First-principles data

r²SCAN run on orthorhombic Pd4Se in Fdd2, No. 43 finished: mean Bader basin volume V_Bader of Pd = 16.1 Å^3, mean Bader basin volume V_Bader of Se = 15.3 Å^3
r2SCAN+rVV10 run on orthorhombic BiOF in Pnma, No. 62 finished: enthalpy of formation = -2.0 eV atom⁻¹